Simulation summary

PBE run on MgPb₂TeO₆ (space group #123), P4/mmm chemical order, 33% hetero-pairs (remark: doubtful: the gap is so narrow that the bands may be crossed or inverted) finished: calculated band gap = 0.10 eV
optB88-vdW run on AuCoSn₂ (space group #156) finished: calculated band gap = 0.00 eV
HSE06 run on CuGe₂Sn₃O₆ (space group #99) (remark: doubtful: a missing or small moment may come from starting with too little spin, or none) finished: calculated band gap = 0.00 eV
GLLB-SC run on ordered WSe₁.₇₅Te₀.₂₅ (space group #156), -3% isotropic strain within the (0001) plane finished: calculated band gap = 1.05 eV